Computed values

| formula | symmetry | system | functional | remark | result |
|---|---|---|---|---|---|
| BaAu₃Ga | I4mm | - | r2SCAN meta-GGA | - | electronic density of states near the Fermi level (within about 0.2 eV) 0.423 states/eV per atom |
| CrGa | P4/nmm | - | HSE06 hybrid DFT | - | electronic density of states near the Fermi level (within about 0.2 eV) 0.328 states/eV per atom; ⟨vF⟩ 5.251 10⁵ m/s; GH 93.71 GPa; VRH-averaged elastic modulus E 237.1 GPa; stiffness matrix element C11 307.0 GPa; stiffness matrix element C12 105.5 GPa |
| Co₃Zn₄ | R3̄m | in the Ir₃Zn₄ lattice | DFT (PBEsol) | doubtful: a control may not isolate what it is meant to, or may not be quite as described | electronic density of states near the Fermi level (within about 0.2 eV) 1.479 states/eV per atom; spin polarisation near the Fermi level -65.97 %; stiffness matrix element C11 92.34 GPa; stiffness matrix element C12 60.41 GPa; stiffness matrix element C13 24.44 GPa; stiffness matrix element C33 90.62 GPa |
| lead sulphide | Pm3̄m | under an applied pressure of 6 GPa | HSE06 hybrid DFT | doubtful | electronic density of states near the Fermi level (within about 0.2 eV) 0.204 states/eV per atom |
| Zn₃BeN₂O | P4/mmm | - | PBEsol+U | - | electronic density of states near the Fermi level (within about 0.2 eV) 0.040 states/eV per atom |
| NbAg₄ | R3̄m | - | r2SCAN-L | - | electronic density of states near the Fermi level (within about 0.2 eV) 0.526 states/eV per atom |
| TaNb2Si2 | P4/mbm | - | DFT (PBEsol) | - | electronic density of states near the Fermi level (within about 0.2 eV) 0.617 states/eV per atom |
| EuCa6 | R-3 | +2.4% biaxial strain in the (0001) plane | HSE06 hybrid DFT | doubtful: the average over energy may be far from the value at the Fermi level itself, and can even change the other way | electronic density of states near the Fermi level (within about 0.2 eV) 1.003 states/eV per atom |